Computed values

Q: What does r²SCAN give for monoclinic Ti2Hf7Ni9 [Cm] (remark: doubtful: the cell and its end members may not have kept one structure)?
A: The mixing energy relative to NiTi and NiHf in the P31m structure is 11.34 meV/atom.